| Crystal | Case | Method | Remark | Longitudinal sound speed along c at open circuit [km/s] |
|---|---|---|---|---|
| wurtzite Al0.75Sc0.25N with Si on 6.25% of the cation sites and compensating vacancies on 2.08% of the cation sites | (0001) film at +2% biaxial strain, one quasi-random Al32Sc12Si3N48 cell | DFT (LDA) | not checked against measurements | 8.58 |